[r2SCAN] amorphous Ga-Zn mixed oxide with a molar Ga-to-Zn ratio of 1:1, O atom (bonded to 1 Ga and 2 Zn; 3.36 Å from the defect) at interstitial H (charge +1; as a hydroxyl; nearest metals Ga at 2.4 Å, Zn at 2.6 Å, Ga at 3.2 Å, Zn at 3.4 Å and Zn at 3.6 Å) (remark: not checked against measurements; a learned potential made the glass; includes a lasting rearrangement of the glass; without the cell's charged background, about 0.2 eV higher per unit of positive charge; with the core hole its sign may differ): O 1s XPS binding energy shift (initial-state approximation) referenced to the mean of all O sites in the defect-free film = -0.35 eV, initial-state chemical shift of the O 1s XPS binding energy from the same atom's defect-free value = -0.07 eV
[r2SCAN] amorphous In-Ga oxide (In:Ga = 3:1), O atom (bonded to 2 In and 1 Ga; 3.92 Å from the defect) at interstitial H (charge -1; as a hydroxyl; nearest metals In at 2.5 Å, In at 2.5 Å, In at 2.8 Å, In at 3.0 Å and In at 3.3 Å) (remark: not checked against measurements; a learned potential made the glass; it may ionize in a larger cell; metals trap two of the electrons, and in HSE06 such forms are almost never as stable as charge +1; includes a lasting rearrangement of the glass; without the cell's charged background, about 0.2 eV higher per unit of positive charge; with the core hole its sign may differ): O 1s XPS binding energy shift (initial-state approximation) referenced to the mean of all O sites in the defect-free film = 0.06 eV, initial-state chemical shift of the O 1s XPS binding energy from the same atom's defect-free value = -0.27 eV
[r2SCAN] amorphous In-Ga-Zn oxide (In:Ga:Zn = 5:1:6), O atom (bonded to 1 In and 2 Zn; to 2 In and 2 Zn without the defect; 3.73 Å from the defect) at interstitial H (charge +1; as a hydroxyl; nearest metals In at 2.6 Å, In at 2.6 Å, Zn at 2.7 Å, Zn at 2.7 Å and In at 3.0 Å) (remark: not checked against measurements; a learned potential made the glass; without the cell's charged background, about 0.2 eV higher per unit of positive charge; with the core hole its sign may differ): O 1s XPS binding energy shift (initial-state approximation) referenced to the mean of all O sites in the defect-free film = -0.29 eV, initial-state chemical shift of the O 1s XPS binding energy from the same atom's defect-free value = -0.02 eV
[r2SCAN] amorphous Ga-Zn mixed oxide with a molar Ga-to-Zn ratio of 2:1, O atom (bonded to 3 Ga and 1 Zn; to 2 Ga and 1 Zn without the defect; 2.80 Å from the defect) at interstitial H (charge -1; as a hydroxyl; nearest metals Ga at 2.4 Å, Ga at 2.6 Å, Ga at 2.9 Å, Zn at 3.0 Å and Ga at 3.1 Å) (remark: not checked against measurements; a learned potential made the glass; metals trap two of the electrons; without the cell's charged background, about 0.2 eV higher per unit of positive charge; with the core hole its sign may differ): O 1s XPS binding energy shift (initial-state approximation) referenced to the mean of all O sites in the defect-free film = 0.82 eV, initial-state chemical shift of the O 1s XPS binding energy from the same atom's defect-free value = 0.94 eV
[r2SCAN] amorphous In-Ga-Zn oxide (In:Ga:Zn = 2:1:3), O atom (bonded to 1 Ga and 3 Zn; 2.85 Å from the defect) at interstitial H (charge +1; as a hydroxyl; nearest metals Zn at 2.3 Å, Ga at 2.5 Å, Ga at 2.6 Å, In at 2.6 Å and In at 2.9 Å) (remark: not checked against measurements; a learned potential made the glass; without the cell's charged background, about 0.2 eV higher per unit of positive charge; with the core hole its sign may differ): O 1s XPS binding energy shift (initial-state approximation) referenced to the mean of all O sites in the defect-free film = 0.70 eV, initial-state chemical shift of the O 1s XPS binding energy from the same atom's defect-free value = 0.05 eV
[r2SCAN] amorphous InGaZnO_x (In/Ga/Zn molar ratio 2/3/1), O atom (bonded to 2 In and 1 Ga; 3.62 Å from the defect) at interstitial H (charge -1; as a hydroxyl; nearest metals Zn at 2.3 Å, Zn at 2.4 Å, Ga at 2.5 Å, Ga at 2.6 Å and Zn at 2.7 Å) (remark: not checked against measurements; a learned potential made the glass; metals trap two of the electrons, and in HSE06 such forms are almost never as stable as charge +1; without the cell's charged background, about 0.2 eV higher per unit of positive charge; with the core hole its sign may differ): O 1s XPS binding energy shift (initial-state approximation) referenced to the mean of all O sites in the defect-free film = -0.21 eV, initial-state chemical shift of the O 1s XPS binding energy from the same atom's defect-free value = -0.03 eV
[r2SCAN] amorphous In-Zn oxide (In:Zn = 1:2), O atom (bonded to 3 In and 1 Zn; 3.52 Å from the defect) at interstitial H (charge +1; as a hydroxyl; nearest metals Zn at 2.3 Å, In at 2.5 Å, In at 2.6 Å, In at 2.8 Å and In at 2.9 Å) (remark: not checked against measurements; a learned potential made the glass; without the cell's charged background, about 0.2 eV higher per unit of positive charge; with the core hole its sign may differ): O 1s XPS binding energy shift (initial-state approximation) referenced to the mean of all O sites in the defect-free film = 0.12 eV, initial-state chemical shift of the O 1s XPS binding energy from the same atom's defect-free value = 0.22 eV
[r2SCAN] amorphous In-Ga mixed oxide with a molar In-to-Ga ratio of 2:1, O atom (bonded to 1 In and 2 Ga; 2.76 Å from the defect) at an O vacancy holding one H (charge -1; as H on metal; the missing O was bonded to 1 In and 2 Ga; nearest metals In at 1.7 Å, Ga at 1.9 Å, Ga at 2.4 Å, In at 3.2 Å and Ga at 3.4 Å) (remark: not checked against measurements; a learned potential made the glass; it may ionize in a larger cell; metals trap two of the electrons, and in HSE06 such forms are almost never as stable as charge +1; without the cell's charged background, about 0.2 eV higher per unit of positive charge; with the core hole its sign may differ): O 1s XPS binding energy shift (initial-state approximation) referenced to the mean of all O sites in the defect-free film = -0.17 eV, initial-state chemical shift of the O 1s XPS binding energy from the same atom's defect-free value = 0.34 eV
[r2SCAN] amorphous Ga-Zn mixed oxide with a molar Ga-to-Zn ratio of 1:2, O atom (bonded to 4 Zn; 2.80 Å from the defect) at an O vacancy (charge 0; the missing O was bonded to 1 Ga and 3 Zn; nearest metals Zn at 1.4 Å, Zn at 1.8 Å, Zn at 1.8 Å, Ga at 3.2 Å and Zn at 3.2 Å) (remark: not checked against measurements; a learned potential made the glass; includes a lasting rearrangement of the glass; with the core hole its sign may differ): O 1s XPS binding energy shift (initial-state approximation) referenced to the mean of all O sites in the defect-free film = -0.38 eV, initial-state chemical shift of the O 1s XPS binding energy from the same atom's defect-free value = 0.21 eV
[r2SCAN] amorphous Ga-Zn mixed oxide with a molar Ga-to-Zn ratio of 5:1, O atom (neighbours Ga at 1.88 Å (which has 4 O), Ga at 1.89 Å (4 O), Ga at 1.91 Å (4 O)), defect-free, quenched sample 5 (remark: not checked against measurements; a learned potential made the glass): O 1s XPS binding energy shift (initial-state approximation) referenced to the mean of all O sites in the defect-free film = 0.61 eV
[r2SCAN] amorphous InGaZnO_x (In/Ga/Zn molar ratio 4/1/1), O atom (bonded to 3 In and 1 Zn; 3.34 Å from the defect) at interstitial H (charge +1; as a hydroxyl; nearest metals In at 2.4 Å, In at 2.6 Å, In at 2.7 Å, Ga at 2.8 Å and Ga at 2.8 Å) (remark: not checked against measurements; a learned potential made the glass; includes a lasting rearrangement of the glass; without the cell's charged background, about 0.2 eV higher per unit of positive charge; with the core hole its sign may differ): O 1s XPS binding energy shift (initial-state approximation) referenced to the mean of all O sites in the defect-free film = 0.29 eV, initial-state chemical shift of the O 1s XPS binding energy from the same atom's defect-free value = 0.26 eV
[r2SCAN] amorphous InGaZnO_x (In/Ga/Zn molar ratio 3/2/1), O atom (bonded to 4 In; to 3 In without the defect; 2.92 Å from the defect) at an O vacancy (charge +2; the missing O was bonded to 2 In, 1 Ga and 1 Zn; nearest metals Ga at 2.0 Å, In at 2.1 Å, Zn at 2.2 Å, In at 2.2 Å and In at 3.4 Å) (remark: not checked against measurements; a learned potential made the glass; without the cell's charged background, about 0.2 eV higher per unit of positive charge; with the core hole its sign may differ): O 1s XPS binding energy shift (initial-state approximation) referenced to the mean of all O sites in the defect-free film = 0.02 eV, initial-state chemical shift of the O 1s XPS binding energy from the same atom's defect-free value = 0.05 eV
[r2SCAN] amorphous InGaZnO_x (In/Ga/Zn molar ratio 3/1/1), O atom (bonded to 4 In; 3.55 Å from the defect) at an O vacancy holding one H (charge -1; as H on metal; the missing O was bonded to 2 In and 1 Ga; nearest metals In at 2.0 Å, Ga at 2.2 Å, In at 2.3 Å, In at 3.4 Å and Ga at 3.6 Å) (remark: not checked against measurements; a learned potential made the glass; metals trap two of the electrons, and in HSE06 such forms are almost never as stable as charge +1; without the cell's charged background, about 0.2 eV higher per unit of positive charge; with the core hole its sign may differ): O 1s XPS binding energy shift (initial-state approximation) referenced to the mean of all O sites in the defect-free film = 0.43 eV, initial-state chemical shift of the O 1s XPS binding energy from the same atom's defect-free value = 0.02 eV
[r2SCAN] amorphous Ga-Zn mixed oxide with a molar Ga-to-Zn ratio of 1:5, O atom (bonded to 4 Zn; 3.83 Å from the defect) at interstitial H (charge -1; as H on metal; nearest metals Zn at 1.6 Å, Zn at 1.7 Å, Zn at 3.1 Å, Zn at 3.5 Å and Ga at 3.5 Å) (remark: not checked against measurements; a learned potential made the glass; usually not the lowest form at this charge; includes a lasting rearrangement of the glass; without the cell's charged background, about 0.2 eV higher per unit of positive charge; with the core hole its sign may differ): O 1s XPS binding energy shift (initial-state approximation) referenced to the mean of all O sites in the defect-free film = 0.00 eV, initial-state chemical shift of the O 1s XPS binding energy from the same atom's defect-free value = 0.05 eV
[r2SCAN] amorphous Ga2O3, O atom (bonded to 3 Ga; 2.69 Å from the defect) (the higher in shift of 2 such) at an O vacancy (charge +2; the missing O was bonded to 3 Ga; nearest metals Ga at 1.9 Å, Ga at 2.4 Å, Ga at 2.7 Å, Ga at 3.0 Å and Ga at 3.2 Å) (remark: not checked against measurements; a learned potential made the glass; without the cell's charged background, about 0.2 eV higher per unit of positive charge; with the core hole its sign may differ): O 1s XPS binding energy shift (initial-state approximation) referenced to the mean of all O sites in the defect-free film = 0.63 eV, initial-state chemical shift of the O 1s XPS binding energy from the same atom's defect-free value = 0.32 eV
[r2SCAN] amorphous In-Zn mixed oxide with a molar In-to-Zn ratio of 2:1, O atom (bonded to 3 In; to 4 In without the defect; 3.48 Å from the defect) at an O vacancy holding one H (charge -1; as H on metal; the missing O was bonded to 2 In and 1 Zn; nearest metals In at 1.4 Å, In at 2.0 Å, Zn at 3.1 Å, Zn at 3.2 Å and In at 3.7 Å) (remark: not checked against measurements; a learned potential made the glass; metals trap two of the electrons, and in HSE06 such forms are almost never as stable as charge +1; includes a lasting rearrangement of the glass; without the cell's charged background, about 0.2 eV higher per unit of positive charge; with the core hole its sign may differ): O 1s XPS binding energy shift (initial-state approximation) referenced to the mean of all O sites in the defect-free film = -0.10 eV, initial-state chemical shift of the O 1s XPS binding energy from the same atom's defect-free value = -0.58 eV
[r2SCAN] amorphous InGaZnO_x (In/Ga/Zn molar ratio 5/1/3), O atom (bonded to 1 In and 3 Zn; 3.36 Å from the defect) at an O vacancy (charge 0; the missing O was bonded to 2 In, 1 Ga and 1 Zn; nearest metals In at 1.7 Å, In at 1.9 Å, Zn at 2.6 Å, Ga at 3.2 Å and Ga at 3.3 Å) (remark: not checked against measurements; a learned potential made the glass; with the core hole its sign may differ): O 1s XPS binding energy shift (initial-state approximation) referenced to the mean of all O sites in the defect-free film = -0.36 eV, initial-state chemical shift of the O 1s XPS binding energy from the same atom's defect-free value = -0.33 eV
[r2SCAN] amorphous In-Ga oxide (In:Ga = 1:5), O atom (bonded to 1 In and 2 Ga; 2.85 Å from the defect) at an O vacancy holding one H (charge -1; as H on metal; the missing O was bonded to 1 In and 2 Ga; nearest metals In at 1.9 Å, Ga at 2.0 Å, Ga at 2.8 Å, Ga at 3.5 Å and Ga at 3.6 Å) (remark: not checked against measurements; a learned potential made the glass; it may ionize in a larger cell; metals trap two of the electrons, and in HSE06 such forms are almost never as stable as charge +1; without the cell's charged background, about 0.2 eV higher per unit of positive charge; with the core hole its sign may differ): O 1s XPS binding energy shift (initial-state approximation) referenced to the mean of all O sites in the defect-free film = -0.28 eV, initial-state chemical shift of the O 1s XPS binding energy from the same atom's defect-free value = -0.19 eV
[r2SCAN] amorphous InGaZnO4 with a low mass density of 4.75 g cm⁻³, O atom (bonded to 1 In, 1 Ga and 2 Zn; 2.64 Å from the defect) at an O vacancy holding one H (charge -1; as H on metal; the missing O was bonded to 2 In, 1 Ga and 1 Zn; nearest metals In at 1.7 Å, Ga at 2.0 Å, In at 2.4 Å, Zn at 2.7 Å and Zn at 3.4 Å) (remark: not checked against measurements; a learned potential made the glass; it may ionize in a larger cell; metals trap two of the electrons, and in HSE06 such forms are almost never as stable as charge +1; without the cell's charged background, about 0.2 eV higher per unit of positive charge; with the core hole its sign may differ): O 1s XPS binding energy shift (initial-state approximation) referenced to the mean of all O sites in the defect-free film = 0.49 eV, initial-state chemical shift of the O 1s XPS binding energy from the same atom's defect-free value = 0.11 eV
[r2SCAN] amorphous InGaZnO_x (In/Ga/Zn molar ratio 10/1/1), O atom (bonded to 4 In; 3.34 Å from the defect) at an O vacancy (charge 0; the missing O was bonded to 2 In and 1 Ga; nearest metals Ga at 1.5 Å, In at 1.6 Å, In at 2.3 Å, In at 3.2 Å and In at 3.5 Å) (remark: not checked against measurements; a learned potential made the glass; with the core hole its sign may differ): O 1s XPS binding energy shift (initial-state approximation) referenced to the mean of all O sites in the defect-free film = 0.25 eV, initial-state chemical shift of the O 1s XPS binding energy from the same atom's defect-free value = 0.21 eV
[r2SCAN] amorphous InGaZnO_x (In/Ga/Zn molar ratio 1/1/2), O atom (neighbours Zn at 1.93 Å (which has 4 O), Zn at 1.96 Å (4 O), In at 2.03 Å (5 O); 3.91 Å from the defect) at an O vacancy holding one H (charge +1; as H on metal; the missing O was bonded to 1 In and 2 Zn; nearest metals Zn at 1.9 Å, Zn at 1.9 Å, In at 2.8 Å, Ga at 3.2 Å and Ga at 3.4 Å) (remark: not checked against measurements; a learned potential made the glass; without the cell's charged background, about 0.2 eV higher per unit of positive charge; with the core hole its sign may differ): O 1s XPS binding energy shift (initial-state approximation) referenced to the mean of all O sites in the defect-free film = 0.02 eV, initial-state chemical shift of the O 1s XPS binding energy from the same atom's defect-free value = 0.27 eV
[r2SCAN] amorphous InGaZnO_x (In/Ga/Zn molar ratio 2/1/2), O atom (bonded to 2 Ga and 2 Zn; 3.02 Å from the defect) at interstitial H (charge +1; as a hydroxyl; nearest metals Ga at 2.4 Å, Zn at 2.4 Å, Ga at 2.9 Å, Zn at 3.0 Å and In at 3.3 Å) (remark: not checked against measurements; a learned potential made the glass; without the cell's charged background, about 0.2 eV higher per unit of positive charge; with the core hole its sign may differ): O 1s XPS binding energy shift (initial-state approximation) referenced to the mean of all O sites in the defect-free film = 0.26 eV, initial-state chemical shift of the O 1s XPS binding energy from the same atom's defect-free value = 0.10 eV
[r2SCAN] amorphous InGaZnO_x (In/Ga/Zn molar ratio 4/2/3), O atom (bonded to 2 In and 2 Zn; 2.49 Å from the defect) at an O vacancy with one H 3.5 Å away (charge -1; as H on metal; the missing O was bonded to 3 In and 1 Zn; the metals nearest to the vacant site are In at 1.9 Å, In at 2.2 Å, In at 2.2 Å, In at 2.4 Å and Zn at 2.9 Å) (remark: not checked against measurements; a learned potential made the glass; it may ionize in a larger cell; metals trap two of the electrons, and in HSE06 such forms are almost never as stable as charge +1; without the cell's charged background, about 0.2 eV higher per unit of positive charge; with the core hole its sign may differ): O 1s XPS binding energy shift (initial-state approximation) referenced to the mean of all O sites in the defect-free film = -0.60 eV, initial-state chemical shift of the O 1s XPS binding energy from the same atom's defect-free value = -0.09 eV
[r2SCAN] amorphous In-Zn mixed oxide with a molar In-to-Zn ratio of 1:5, O atom (bonded to 4 Zn; 2.67 Å from the defect) at interstitial H (charge -1; as H on metal; nearest metals Zn at 1.7 Å, Zn at 1.7 Å, Zn at 1.9 Å, Zn at 3.1 Å and Zn at 3.2 Å) (remark: not checked against measurements; a learned potential made the glass; usually not the lowest form at this charge; without the cell's charged background, about 0.2 eV higher per unit of positive charge; with the core hole its sign may differ): O 1s XPS binding energy shift (initial-state approximation) referenced to the mean of all O sites in the defect-free film = 0.04 eV, initial-state chemical shift of the O 1s XPS binding energy from the same atom's defect-free value = 0.16 eV